orthorhombic Ba$_3$PtSb$_2$ [Pnma, #62], element: Sb
functional: PBEsol, harmonic
PBEsol frequency of the lowest zone-center optical mode (imaginary given as negative): 31 cm⁻¹
highest Γ-point phonon frequency without LO-TO splitting (PBEsol): 141 cm⁻¹
lowest phonon frequency at cell-doubling q-points (PBEsol, negative if imaginary): 19 cm⁻¹
most negative phonon frequency (PBEsol, 0 if no imaginary modes): 0 cm⁻¹
highest phonon frequency calculated with PBEsol: 143 cm⁻¹
average phonon frequency (PBEsol): 84 cm⁻¹